Formula; Space group; Theory; ⟨V_Bader⟩(Mg) [Å^3]; ⟨V_Bader⟩(Zr) [Å^3]; ⟨V_Bader⟩(Pd) [Å^3]
orthorhombic intermetallic Mg5ZrPd6; Immm, orthorhombic; r2SCAN meta-GGA; 5.6; 13.4; 25.8